Calculated properties

1. NiAu2In (space group P4/mmm): r²SCAN+rVV10 heat of formation 0.0 eV atom⁻¹
2. Rb2K3AgO2Te (space group Pmm2, No. 25): r2SCAN unit-cell parameter a 5.374 Å, b lattice parameter 5.523 Å, unit-cell edge length c 9.587 Å, mass density 3.243 g cm⁻³, average nearest-neighbor distance 2.596 Å
3. SrMg2InAl (space group I4mm, No. 107): PBEsol heat of formation -0.2 eV atom⁻¹
4. ordered Ga0.2Al0.8N (space group I4/m, No. 87), at 8 GPa: PBEsol cell volume per atom 8 Å3/atom
5. CdHfN2 (space group R-3m, No. 166): PBEsol (remark: doubtful: two programs disagree under PBEsol) birefringence Δn (ne − no) -0.227
6. NiAu8 (space group I4/mmm, No. 139): EAM (force field) compression modulus 168 GPa
7. TaRhNi2 (space group P4/mmm, No. 123): PBEsol (remark: without LO-TO splitting) ω_max(Γ) 257 cm-1
8. Zr2ZnC (space group P63/mmc): SevenNet-0 (machine-learned potential) second-order elastic constant C44 39.77 GPa, ν (Hill average) 0.339
9. CaNiCuSi2 (space group I-4m2, No. 119): PBEsol second-order elastic constant C33 186.2 GPa, second-order elastic constant C44 65.33 GPa, ν (Hill average) 0.279, vL (polycrystal) 6.294 km s⁻¹, vt (polycrystal) 3.484 km s⁻¹, θD^el 465.6 K
10. Ba2Al7Sn (space group P-4m2): PBEsol ρ(300 K) 19 μΩ·cm
11. sodium peroxide (space group P63/mmc, No. 194): LDA computed energy gap 1.6 eV
12. InMnGaF6 (space group P312, No. 149), under biaxial strain of +3% in the (0001) plane: HSE06 net spin moment 0.6 μB per atom